r2SCAN+rVV10 predicts that CaPbSn2S4 in P2/m has a sulfur 3p occupation number per atom of 4.8 and an occupied S 3p band center relative to the valence band maximum of -3.65 eV. r2SCAN predicts that Ba13Y6F43 in R3 has a barium 5p occupation number per atom of 5.9, a normalized first moment of the occupied Ba 5p projected density of states about EF of -15.91 eV, an yttrium 4d occupation number per atom of 0.9, a normalized first moment of the occupied Y 4d projected density of states about EF of -9.63 eV, a fluorine 2p occupation number per atom of 5.6 and a normalized first moment of the occupied F 2p projected density of states about EF of -8.76 eV.